Simulation summary

Crystal; System; Theory; Remark; Al 2p3/2 binding energy (referenced to the vacuum level of the adsorbate-free surface, calibrated to one measured line) [eV]
clean α-Al₂O₃(0001) slab; "surface Al atom (bonded to H and 3 O; 0.5 Å above the adsorbate-free surface's top heavy atom) beside reacted SiH3(NiPr2) (split into C6H16NSi (on Al and O) and H (on Al)), surface concentration Γ = 0.73 nm⁻²"; HSE06 ΔSCF on r2SCAN+rVV10 geometries; "its lab check passed, but had no case like this; its calibration, in a metal, may not carry over; other products may be lower"; 77.37